## SrAl2Ga2S7 [No. 2]
DFT-HSE06 results
average distance d_avg from Al to the 4 nearest atoms: 2.256 Å

## La2AsS [No. 123]
PET-OMAD-S (machine-learned potential) results
bulk modulus K: 73 GPa

## NiSnSb [No. 31]
DFT (LDA) results
volume: 19.9 A^3/atom

## germanium(IV) oxide [No. 33], uniaxially strained by +0.5% along [100]
DFT-r2SCAN results
theoretical direct band gap: 4.516 eV
experiment: unstrained GeO2 (rutile, P42/mnm): band gap 4.68 eV

## Li2InGaTe4 [I-4]
DFT-PBEsol results
theoretical direct band gap: 1.606 eV

## Co6Zn3Sn2Pb [No. 71]
TM results
remark: doubtful: it includes the strain energy of another functional's geometry
heat of formation: 0.01 eV per atom

## LiSbS [No. 11]
vdW-DF3-opt2 results
heat of formation: -0.81 eV per atom

## TiAuGa2 [P4/mmm]
r2SCAN+SOC results
density of electronic states g(E) within roughly 0.4 eV on either side of the Fermi level: 0.449 states/eV per atom